DFT results

[PBEsol] Si diffusion along the Σ11 (113)[1-10] symmetric tilt grain boundary in bcc Mo (remark: the same calculation in r2SCAN missed its lab check): vacancy-mediated migration barrier of substitutional Si on Mo sites along [1-10], as an Si–vacancy pair = 1.61 eV, vacancy-mediated migration barrier of substitutional Si on Mo sites along [33-2], as an Si–vacancy pair = 2.39 eV, Si interstitial(cy) migration barrier along [1-10] = 1.02 eV, Si interstitial(cy) migration barrier along [33-2] = 2.40 eV